Computed values

AcFeN<sub>3</sub> (space group C2/m) was studied in DFT (r2SCAN), where its mean combined spin moment of each Fe atom and the polarization it induces equals 1.13 μ_B.

Within DFT (r2SCAN), CaMnN<sub>3</sub> (space group Cmcm) is found to have a mean combined spin moment of each Mn atom and the polarization it induces of 1.3 μ_B.

Sr<sub>3</sub>La<sub>3</sub>Zn<sub>2</sub>RuO<sub>12</sub> (space group Cm) was studied in DFT (r2SCAN), where its mean combined spin moment of each Ru atom and the polarization it induces equals 3 μ_B.

Rh<sub>3</sub>Pd<sub>2</sub>Pt<sub>3</sub> (space group C2/m) was studied in DFT (r2SCAN), where its mean combined spin moment of each Pd atom and the polarization it induces equals 0.32 μ_B.

CsCdCo<sub>2</sub>Br<sub>8</sub> (space group R-3) was studied in DFT (r2SCAN), where its mean combined spin moment of each Co atom and the polarization it induces equals 3.49 μ_B.

Within DFT (r2SCAN), BaLaTi<sub>2</sub>O<sub>6</sub> (space group P4/mmm) is found to have a mean combined spin moment of each Ti atom and the polarization it induces of 0.19 μ_B.

Within DFT (r2SCAN), Hf4MnN2 (space group Cmcm) is found to have a mean combined spin moment of each Mn atom and the polarization it induces of 1.75 μ_B.

Mn<sub>2</sub>(HPO<sub>3</sub>)F<sub>2</sub> (space group Pnma) was studied in r²SCAN+U, where its mean combined spin moment of each Mn atom and the polarization it induces equals 5 μ_B.